Computed values

tetragonal MnRh3As (space group No. 129) by PBE -> ΔH_f -0.33 eV per atom
tetragonal Sr2MnTiO6 (space group No. 123) by r2SCAN+U -> calculated bandgap energy 0.68 eV